DFT results

r²SCAN on r²SCAN+rVV10 geometries predicts that an O atom (in C7H5O2Ru; bonded to C; one of 2 alike) of the adsorbed product of the step O-H* + RuCpEt(CO)2 → O-Ru(C5H5)(CO)2* + C2H6 on (101) face of alpha-cristobalite SiO2 carrying 4.9 hydroxyls per square nanometre as single silanols (adsorption density 0.61 nm⁻²) (remark: the product may have lower forms) has a Bader charge of O (ground state) of -1.12 e, a Bader charge of O (with the core hole, counting its charge) of -0.67 e, an adsorbate's gain of Bader electrons with the core hole (which overstates the charge transfer) of 0.13 and a range of the initial-state O 1s shifts over the like atoms (highest less lowest) of 0.24 eV.